First-principles data

Crystal & System & Method & Remark & Shift on doping of the fourth-lowest level into which the valence band edge splits [eV] & Spectral weight of the fourth-lowest level into which the valence band edge splits [%] \\
\hline
F-43m SiGe containing 7.3×10²⁰ cm⁻³ of O_Ge defects (3.12% of Ge sites) & ordered alloy, periodic array of neutral dopants, at the undoped r2SCAN lattice, site symmetry mm2, no spin-orbit coupling & DFT-r2SCAN & not checked against measurements & 0.657 & 14 \\